Computed values

WC run on HgZnS₂ in #186, shear strain of +6.75% between the [1-100] and [0001] directions finished: computed E_gap = 0.28 eV
LDA run on Mo₂SSe₃ in #187, (0001)-plane biaxial strain: +1.5% finished: computed E_gap = 0.30 eV
GGA-PBEsol run on Ge₉Si₇ in #6, (100)-plane biaxial strain: +2.4% finished: computed E_gap = 0.00 eV
HSE06@PBE run on nitratine (NaNO3) in R-3c, at 6 GPa finished: computed E_gap = 5.24 eV
r²SCAN run on MoVN₂ in #123, under 20 GPa finished: computed E_gap = 0.00 eV
HSE run on Nb₂Se₂STe, two-dimensional structure finished: computed E_gap = 0.00 eV
HSE06@PBE run on Y3TaO7 in Cmmm finished: computed E_gap = 5.24 eV
HSE run on 3C-silicon carbide, uniaxial strain ε = +2.4% along [110] finished: computed E_gap = 2.27 eV [experimental value: unstrained SiC (3C, F-43m): band gap 2.4 eV (300 K)]
HSE06@PBE run on SnSiO₄ in #173 finished: computed E_gap = 4.74 eV
r²SCAN run on SrCaTiSnO₆ in #47 finished: computed E_gap = 3.33 eV
HSE06@PBE run on GeSi₇ in #25, under 4 GPa finished: computed E_gap = 0.99 eV
rSCAN run on K₂AgInCl₆ in #225 finished: computed E_gap = 1.38 eV